Computed values

| formula | theory | remark | energy barrier for adatom hops across the upper terrace [eV] | activation energy for adatom hopping along the foot of the step [eV] | activation energy for step descent via the exchange mechanism, starting at the upper edge [eV] | ES barrier for descent by exchange, E_saddle(step) − E_saddle(terrace) [eV] |
|---|---|---|---|---|---|---|
| single Al adatom at an Zn-substituted A-type step of Al(111), with every second edge atom replaced by Zn | GGA-PBEsol | the same calculation in r2SCAN+rVV10 missed its lab check on barriers; the adatom is metastable, as it's lower once it enters or rearranges the surface; the added element's arrangement is assumed | 0.030 | 0.400 | 0.000 | 0.016 |